Formula & Space group & Method & Result \\
\hline
AgPt$_{4}$Ca$_{5}$ & #123 & r²SCAN & bare conduction-electron plasma energy E$_{p}$ 4.45 eV; smallest eigenvalue of the unscreened plasma frequency tensor 3.88 eV; lowest plasmon energy 10.40 eV; −ε$_{1}$/ε$_{2}$ at 633 nm 1.2; solar absorptance α$_{s}$ (opaque) 32 %; T$_{lum}$ (film thickness 10 nm) 35 % \\
Ga$_{2}$Sc$_{4}$O & #139 & r²SCAN & bare conduction-electron plasma energy E$_{p}$ 1.56 eV; smallest eigenvalue of the unscreened plasma frequency tensor 1.45 eV; lowest plasmon energy 13.54 eV; solar absorptance α$_{s}$ (opaque) 47 %; T$_{lum}$ (film thickness 10 nm) 32 %; hyperbolic bandwidth 0.00 eV \\
TiHf$_{2}$N$_{2}$ & #12 & r²SCAN & bare conduction-electron plasma energy E$_{p}$ 3.38 eV; smallest eigenvalue of the unscreened plasma frequency tensor 2.54 eV; lowest plasmon energy 18.60 eV; −ε$_{1}$/ε$_{2}$ at 633 nm 0.00; solar absorptance α$_{s}$ (opaque) 46 %; T$_{lum}$ (film thickness 10 nm) 28 % \\
MgNi2Ga & P4/mmm & r²SCAN & bare conduction-electron plasma energy E$_{p}$ 6.48 eV; smallest eigenvalue of the unscreened plasma frequency tensor 6.10 eV; lowest plasmon energy 15.82 eV; −ε$_{1}$/ε$_{2}$ at 633 nm 0.26; solar absorptance α$_{s}$ (opaque) 40 %; T$_{lum}$ (film thickness 10 nm) 40 % \\
InMnPt$_{2}$ & #139 & r²SCAN & bare conduction-electron plasma energy E$_{p}$ 6.02 eV; smallest eigenvalue of the unscreened plasma frequency tensor 4.80 eV; −ε$_{1}$/ε$_{2}$ at 633 nm 0.03; solar absorptance α$_{s}$ (opaque) 41 %; T$_{lum}$ (film thickness 10 nm) 28 %; hyperbolic bandwidth 0.00 eV \\
Al$_{2}$CuSr$_{2}$ & #71 & r²SCAN & bare conduction-electron plasma energy E$_{p}$ 3.56 eV; smallest eigenvalue of the unscreened plasma frequency tensor 2.15 eV; lowest plasmon energy 11.15 eV; −ε$_{1}$/ε$_{2}$ at 633 nm 0.32; solar absorptance α$_{s}$ (opaque) 42 %; T$_{lum}$ (film thickness 10 nm) 34 % \\
Zn$_{3}$AgCa$_{2}$Ge$_{4}$ & #115 & r²SCAN & bare conduction-electron plasma energy E$_{p}$ 4.48 eV; smallest eigenvalue of the unscreened plasma frequency tensor 2.49 eV; lowest plasmon energy 13.75 eV; solar absorptance α$_{s}$ (opaque) 41 %; T$_{lum}$ (film thickness 10 nm) 25 %; hyperbolic bandwidth 0.34 eV \\
Sn$_{3}$Al$_{2}$Ba$_{3}$ & #63 & r²SCAN & bare conduction-electron plasma energy E$_{p}$ 1.64 eV; smallest eigenvalue of the unscreened plasma frequency tensor 1.08 eV; lowest plasmon energy 10.79 eV; solar absorptance α$_{s}$ (opaque) 52 %; T$_{lum}$ (film thickness 10 nm) 23 %; hyperbolic bandwidth 0.00 eV \\
GaCuZr & #194 & r²SCAN & bare conduction-electron plasma energy E$_{p}$ 3.36 eV; smallest eigenvalue of the unscreened plasma frequency tensor 2.96 eV; lowest plasmon energy 15.18 eV; solar absorptance α$_{s}$ (opaque) 46 %; T$_{lum}$ (film thickness 10 nm) 22 %; hyperbolic bandwidth 0.00 eV \\
PdCa$_{2}$Ge$_{2}$ & #12 & r²SCAN & bare conduction-electron plasma energy E$_{p}$ 3.36 eV; smallest eigenvalue of the unscreened plasma frequency tensor 2.08 eV; lowest plasmon energy 13.82 eV; solar absorptance α$_{s}$ (opaque) 52 %; T$_{lum}$ (film thickness 10 nm) 31 %; hyperbolic bandwidth 0.00 eV \\
Sn$_{2}$Pt$_{9}$Hf & #123 & r²SCAN & bare conduction-electron plasma energy E$_{p}$ 2.01 eV; smallest eigenvalue of the unscreened plasma frequency tensor 1.74 eV; lowest plasmon energy 22.92 eV; solar absorptance α$_{s}$ (opaque) 43 %; T$_{lum}$ (film thickness 10 nm) 11 %; hyperbolic bandwidth 0.00 eV \\
BiInSr$_{2}$As & #11 & r²SCAN+rVV10 & bare conduction-electron plasma energy E$_{p}$ 4.03 eV; smallest eigenvalue of the unscreened plasma frequency tensor 0.61 eV; lowest plasmon energy 11.79 eV; solar absorptance α$_{s}$ (opaque) 49 %; T$_{lum}$ (film thickness 10 nm) 48 %; hyperbolic bandwidth 1.18 eV \\